DFT results

TiAlBr5Cl (P1) was studied in MACE-MPA-0 (machine-learned potential), where its Debye temperature from elastic constants equals 251.9 K.